Computed values

Formula	Symmetry	System	Functional	Remark	Theoretical energy gap [eV]	measured
Ba<sub>2</sub>PdRh	R3m, #160	+2.25% uniaxial strain along [1-100]	HSE06	-	0.0	-
CsIO<sub>6</sub>Sn	P312, #149	-	mBEEF	-	2.9	-
Mg4Mn4Si3Ge	I4mm	-	HSE06	not the ground state	0.0	-
LaCoAl5	P4/mmm	at 3 GPa	r²SCAN	-	0.0	-
Hg3ZnSeTe3	Pmm2	-	r2SCAN+SOC	doubtful: so small a gap may close between the k-points	0.0	-
Cd<sub>2</sub>Hg<sub>2</sub>SSe<sub>3</sub>	P3m1, #156	-	HSE06	-	0.6	-
NbTi<sub>3</sub>	Cmcm, #63	-	optB86b-vdW	-	0.0	NbTi3 (phase not stated): band gap = 0 eV (a metal, no gap)
Br<sub>5</sub>HfIRb<sub>2</sub>	I4mm, #107	-	PBEsol	-	2.6	-